Computed values

| formula | symmetry | case | functional | remark | result |
|---|---|---|---|---|---|
| BaIn2Te4 | P4/nbm | - | HSE06 hybrid DFT | - | theoretical minimum direct band gap 1.630 eV |
| CoSeBr | No. 12 | - | HISS | - | theoretical E_gap 2.15 eV |
| YGeBi | No. 63 | neutral bismuth vacancy (V_Bi), 30-atom supercell | r2SCAN meta-GGA | doubtful | DOS near EF (about ±0.4 eV) 0.327 states/eV per atom |
| NiAs-type TiS | - | carbon substituting for sulfur (C_S), 1 out of 18 | PET-OMAD-S (machine-learned potential) | - | substitutional energy 2.62 eV |
| W2SeTe3 | No. 11 | - | revTPSS | - | direction-averaged hole mass mh (harmonic mean) 1.536 m₀ |
| Ti2RhNiSb2 | No. 160 | (11-20) slab, 8.4 Å thin film | GGA-PBEsol | - | surface energy per unit area 1.45 J/m² |
| MoRu2Ni2 | No. 42 | - | GGA-PBEsol | - | bulk modulus K 280 GPa |
| NiAgCu5 | No. 107 | - | GGA-PBEsol | without LO-TO splitting | highest phonon wavenumber at q = 0 (without LO–TO splitting) 269 cm^-1 |
| Pd8SnAs2 | No. 2 | - | PET-MAD-S 1.6 (machine-learned potential) | - | volume 15.9 Å³ per atom |
| Au4In3Sb3 | No. 156 | - | r2SCAN meta-GGA | - | ΔHf -0.12 eV/atom |
| PbO2 | Pnma | - | optB86b-vdW | - | DOS near EF (about ±0.4 eV) 0.571 states/eV per atom |
| Mo3VSe8 | No. 25 | - | DFT-LDA | - | DOS near EF (about ±0.4 eV) 0.333 states/eV per atom |